Calculated properties

wurtzite AlN with 33.3% Sc on the cation sublattice, (0001) film at +1% biaxial strain, one quasi-random Al32Sc16N48 cell
functional: r2SCAN+rVV10
remark: not checked against measurements
piezoelectrically stiffened longitudinal sound velocity along the c axis: 8.67 km s⁻¹

wurtzite GaN with Sb on 33.3% of the cation sites, stress-free, one quasi-random Ga32Sb16N48 cell
functional: HSE06
remark: not checked against measurements
piezoelectrically stiffened longitudinal sound velocity along the c axis: 4.63 km s⁻¹

wurtzite Al0.75Sc0.25N with 4.17% Gd on the cation sublattice, stress-free, one quasi-random Al34Sc12Gd2N48 cell
functional: PBEsol
piezoelectrically stiffened longitudinal sound velocity along the c axis: 8.50 km s⁻¹

wurtzite-structure GaN containing 16.7 at.% magnesium and 16.7 at.% silicon relative to total cations, stress-free, one quasi-random Ga32Mg8Si8N48 cell
functional: PBEsol
remark: not checked against measurements
piezoelectrically stiffened longitudinal sound velocity along the c axis: 8.22 km s⁻¹

wurtzite Al0.75Sc0.25N alloyed with Ca at 2.08% of the metal sites and O at 2.08% of the non-metal sites, stress-free, one quasi-random Al35Sc12CaN47O cell
functional: r2SCAN+rVV10
piezoelectrically stiffened longitudinal sound velocity along the c axis: 9.29 km s⁻¹

wurtzite-structure GaN containing 12.5 at.% beryllium and 12.5 at.% hafnium relative to total cations, stress-free, one quasi-random Ga36Be6Hf6N48 cell
functional: r2SCAN+rVV10
remark: not checked against measurements
piezoelectrically stiffened longitudinal sound velocity along the c axis: 6.96 km s⁻¹

wurtzite Al0.75Sc0.25N:Ti with 12.5% cation-site substitution and 4.17% of cation sites vacant for charge compensation, stress-free, one quasi-random Al28Sc12Ti6N48 cell
functional: HSE06
piezoelectrically stiffened longitudinal sound velocity along the c axis: 8.24 km s⁻¹

wurtzite-structure AlN containing 33.3 at.% magnesium and 16.7 at.% tantalum relative to total cations, stress-free, one quasi-random Al24Mg16Ta8N48 cell
functional: r2SCAN+rVV10
piezoelectrically stiffened longitudinal sound velocity along the c axis: 6.87 km s⁻¹